F-covered AlN(0001) (3 F per 4 topmost Al), surface F atom (bonded to Al, and to Hf of the adsorbate; 0.2 Å below the adsorbate-free surface's top heavy atom; one of 2 alike) beside intact adsorbed Hf(NMe2)4, 1.00 nm⁻² coverage; r²SCAN+rVV10 (remark: the slab has an unscreened polarization field; partly dissociated, with a bond stretched by over 18%; a bond of the surface opens); bond distance R(F–Al): 1.73 Å; surface–adsorbate F–Hf bond length: 2.15 Å